thermal ALD cycle RuH₂(PF₃)₄/purge/O₃/purge/H₂/purge for Ru growth on Ru(0001), doses: 10 Pa for 2 s then 100 Pa for 10 s then 100 Pa for 10 s, with 5 s purges | a mean-field microkinetic model on optB88-vdW//rev-vdW-DF2 (worse than guessing on published processes) (remark: this model missed its lab check; unlimited, CVD-like growth from an endless supply of gas, with solid RuO2 favoured; not yet steady) | net Ru deposition per ALD cycle at 100 °C: 0.37 atoms/nm²
thermal ALD of RuAl on Al-terminated RuAl(100) from RuCp2, then AlH(CH3)2, doses: 10 Pa for 2 s then 100 Pa for 10 s, with 5 s purges | a mean-field microkinetic model on r2SCAN+rVV10//rev-vdW-DF2 (worse than guessing on published processes) (remark: this model missed its lab check; the model has no sink for the precursor's carbon, so any that stays limits growth; the cycles deposit an excess of the co-reactant's metal, with solid C favoured; the co-reactant alone keeps depositing its own metal) | net Ru deposition per ALD cycle at 400 °C: 0.046 atoms/nm²